Al–F scission on Al/Ru-terminated RuAl(110) (*Al(N(CH$_3$)$_2$)F → *Al(N(CH$_3$)$_2$) + *F)
functional: RPBE//rev-vdW-DF2
remark: this method puts whole depositions too far uphill
reaction energy with each species adsorbed separately: 0.72 eV

H-terminated Ge(111) (one H per surface Ge atom), etch step (*Ge)SiF3 + HF(g) + H2O(g) → *GeH + H2O(g) + SiF4(g) (HF breaking the last Si-Ge back bond, with H2O as the proton's relay), periodic slab with a lateral area of 1.25 nm²
functional: RPBE//r²SCAN+rVV10
remark: not checked against measurements; other bonds change too
reaction energy from separated reactants to separated products: -1.13 eV
adsorbed product complex energy with respect to the isolated reactants: -1.03 eV
total desorption energy of the two gaseous products: -0.10 eV

monoclinic HfO$_2$($\bar{1}$11) surface, hydroxylated to 2.3 terminal OH nm⁻² and 2.3 bridging OH nm⁻², with 2.3 H$_2$O nm⁻², reaction O-H* + AlMe3 → O-AlMe2* + CH4 (first ligand exchange), 1.31 nm² slab cell
functional: rev-vdW-DF2//r²SCAN+rVV10
remark: not checked against measurements
reaction energy from separated reactants to separated products: -2.79 eV
reaction energy for the lowest-energy site found, between separated reactants and separated products: -2.96 eV
product-complex energy relative to the separated reactants (products adsorbed, not yet desorbed): -3.02 eV
E$_{des}$ (product): 0.23 eV

the reaction CH3CH* → CH3C* + H* on Hf/N-terminated HfN(100)
functional: optB88-vdW//rev-vdW-DF2
remark: not checked against measurements
reaction energy with each species adsorbed separately: 0.58 eV

NH$_3$* → NH$_2$* + H* on Mo(321) precovered with 2.7 CH$_2$CHCH$_2$/nm², simulation cell of 1.11 nm² in the surface plane
functional: optB88-vdW//rev-vdW-DF2
remark: not checked against measurements
reaction energy with each species adsorbed separately: -1.12 eV

reaction SiH$_2$I$_2$* → SiHI$_2$* + H* on Si-terminated CoSi$_2$(111) precovered with 0.7 iPr-dad per nm², 1.49 nm² cell, iPr-dad: 1,4-diisopropyl-1,4-diazabutadiene
functional: rev-vdW-DF2
remark: not checked against measurements
reaction energy with each species adsorbed separately: -1.31 eV

amorphous WO$_3$ network, reaction W-O + H2O → W-OH + H-O of one molecule with one W-O bond, for one representative 1.83 Å W–O bond, attacked W coordinated by 6 O, leaving O by 2 W, W–O–W angle 112°
functional: r²SCAN on r²SCAN+rVV10 geometries
remark: the same calculation in r2SCAN+rVV10 missed its lab check on reaction energies; a learned potential made the glass; its cells are open ones, with large voids; the search is unsure in glasses with a metal; the attacked bond doesn't fully break
reaction energy ΔE referenced to the isolated molecule and the bare glass, negative if favorable: 0.08 eV

decomposition of surface-bound SiH$_3$CH$_3$ to surface-bound CH$_3$ and SiH$_3$ on silicon-terminated Mo$_5$Si$_3$(110)
functional: r²SCAN+rVV10//rev-vdW-DF2
remark: not checked against measurements
reaction energy with each species adsorbed separately: -0.17 eV

CH$_3$CH$_2$I(a) → C$_2$H$_5$(a) + I(a) on the Ru(0001) surface with a preadsorbed iodine density of 4.9 atoms/nm², simulation cell of 1.02 nm² in the surface plane
functional: r²SCAN+rVV10//rev-vdW-DF2
remark: not checked against measurements
reaction energy with each species adsorbed separately: -0.65 eV

β-Si$_3$N$_4$(0001) functionalized with 6.0 NH$_2$ and 6.0 NH per square nanometer, reaction N-SiHCl2* + NH2 → N-SiCl2* + NH3 (hydrogen abstraction by a radical; following N-H* + SiHCl3 → N-SiHCl2* + HCl; the grafted Si is bonded to one NH of the surface), periodic cell with a 1.50 nm² cross section
functional: rev-vdW-DF2//r²SCAN+rVV10
remark: not checked against measurements
reaction energy from separated reactants to separated products: -1.01 eV
reaction energy ΔE from non-interacting reactants to adsorbed products, desorption not included: -1.24 eV
energy cost of releasing the product molecule from the surface into the gas phase: 0.24 eV

amorphous GeO$_2$ network, reaction Ge-O + CH3OH → Ge-OCH3 + H-O of one molecule with one Ge-O bond, for one 1.75 Å Ge–O bond chosen for its low-energy transition state, attacked Ge coordinated by 4 O, leaving O by 2 Ge, Ge–O–Ge angle 113°
functional: r²SCAN on r²SCAN+rVV10 geometries
remark: the same calculation in r2SCAN+rVV10 missed its lab check on reaction energies; a learned potential made the glass; the attacked bond doesn't fully break
reaction energy ΔE referenced to the isolated molecule and the bare glass, negative if favorable: -0.36 eV

Si(111) with one H on each top Si atom, etch step (*Si)SiF3 + F(g) → *Si• + SiF4(g) (F• breaking the last Si-Si back bond), lateral cell area of 1.15 nm²
functional: r²SCAN+rVV10
remark: not checked against measurements
reaction energy from the separated reactants to the separated products: -3.77 eV

BHOC(CH$_3$)(CHC(CH$_3$)(O))* → BOC(CH$_3$)(CHC(CH$_3$)(O))* + H* on Rh(100)
functional: optB88-vdW//rev-vdW-DF2
remark: not checked against measurements; a bond is so stretched that an adsorbate may be little more than its pieces
reaction energy with each species adsorbed separately: -0.87 eV

Ni(CO)$_3$* → Ni(CO)$_2$* + CO* on Ni(111)
functional: r²SCAN+rVV10//rev-vdW-DF2
remark: this method puts whole depositions too far uphill
reaction energy with each species adsorbed separately: 0.09 eV

Ir(acac)3(ads) + H(ads) → Ir(acac)2(ads) + Hacac(ads) on Ir(100), Hacac: acetylacetone (enol), acac: acetylacetonate
functional: r²SCAN+rVV10//rev-vdW-DF2
remark: this method puts whole depositions too far uphill
reaction energy with each species adsorbed separately: -2.37 eV

CH$_2$NH$_2$(ads) → CH$_2$NH(ads) + H(ads) on the Pt(111) surface
functional: r²SCAN+rVV10//rev-vdW-DF2
remark: not checked against measurements
reaction energy with each species adsorbed separately: 0.26 eV

zb-ZnS(110), bare, etch step *SH + *SH → *S + H2S(g) (H2S forming from SH and a neighbouring SH; once the site has reacted with 2 HF), lateral cell area of 1.22 nm²
functional: r²SCAN+rVV10
remark: not checked against measurements; the initial surface has a lower form; the initial surface may have a lower form
ΔE$_{rxn}$ including desorption of the products: 0.03 eV
ΔE$_{rxn}$ (to adsorbed products): -0.71 eV

Si$_2$H$_6$* → SiH$_3$SiH$_2$* + H*, Co/Si-terminated CoSi(100), 3.2 Me-amd nm⁻² precoverage, 1.56 nm² cell, Me-amd: N,N'-dimethylacetamidinate
functional: r²SCAN+rVV10//rev-vdW-DF2
remark: not checked against measurements; it may split as it lands; the layer rearranges into a lower form than its reference; the layer has a lower arrangement that the search missed; the slab's lower magnetic state isn't used
reaction energy with each species adsorbed separately: -0.02 eV

Si$_3$H$_8$* → SiH$_3$SiHSiH$_3$* + H* on Br-precovered, Si-terminated NbSi$_2$(10$\bar{1}$2) (6.5 Br/nm²), simulation cell of 1.53 nm² in the surface plane
functional: RPBE//rev-vdW-DF2
remark: not checked against measurements; the surface itself rearranges; an adsorbed state may be short-lived; the layer rearranges into a higher form than its reference, and a lower one may exist
reaction energy with each species adsorbed separately: 0.91 eV

the reaction Si3H8* → SiH3SiHSiH3* + H* on Si-terminated tetragonal WSi2(112) precovered with 4.8 CH3 per nm², 1.24 nm² cell
functional: RPBE//rev-vdW-DF2
remark: not checked against measurements; the layer rearranges into a higher form than its reference, and a lower one may exist
reaction energy with each species adsorbed separately: 0.90 eV

reaction Zr(CH3)2Cp2* + H* → Zr(CH3)2(Cp)* + CpH* on Si-terminated ZrSi2(021) (axes c < a < b)
functional: rev-vdW-DF2
remark: this method puts whole depositions too far uphill
reaction energy with each species adsorbed separately: -0.26 eV

BHBr$_2$(ads) → BBr$_2$(ads) + H(ads) on the W(110) surface
functional: rev-vdW-DF2
remark: not checked against measurements
reaction energy with each species adsorbed separately: -0.07 eV

elementary step AlFI$_3$* → AlI$_3$* + F* on D0₂₃-type ZrAl$_3$(110) with Al termination
functional: r²SCAN+rVV10//rev-vdW-DF2
remark: this method puts whole depositions too far uphill
reaction energy with each species adsorbed separately: -0.72 eV

surface reaction CH$_3$C(CH)NH$_2$* → CH$_2$C(CH)NH$_2$* + H* over θ-CuAl$_2$(101) (Al/Cu termination)
functional: RPBE//rev-vdW-DF2
remark: not checked against measurements; the surface itself rearranges
reaction energy with each species adsorbed separately: 0.38 eV